At the DD-PBE0 on HSE06 geometries level, Pd on Mg's site in MgO (Fm-3m) (charge +1, spin 1/2, about D4h symmetry, nucleus: Mg with 6 O at 2.07 to 2.20 Å, 4.24 Å from the atom with the most spin, mean of 4 alike) (remark: the isotropic part lacks core polarization) shows an isotropic HFCC of magnesium-25 of -0.54 MHz and a ²⁵Mg axial hyperfine parameter b (A∥ = a + 2b) of -0.11 MHz.